Calculated properties

Compound & System & Theory & Remark & Adsorption-induced vacuum level shift ΔE$_{vac}$ (relative to the surface without adsorbate) [eV] \\
\hline
OH-terminated amorphous SiO$_{2}$ (4.1 OH nm⁻²) & intact adsorbed NbCl5, surface coverage 0.69 nm⁻² & r2SCAN on r2SCAN+rVV10 geometries & one small patch, and a learned potential made the glass; the surface is metastable, as it has a lower form & 0.32 \\
amorphous Al2O3 with 7.2 OH per nm² & intact adsorbed TiF4, coverage 0.90 per nm² & r2SCAN on r2SCAN+rVV10 geometries & one small patch, and a learned potential made the glass; the surface is metastable, as it has a lower form; partly dissociated, with a bond stretched by over 18%; a bond of the surface opens & 0.92 \\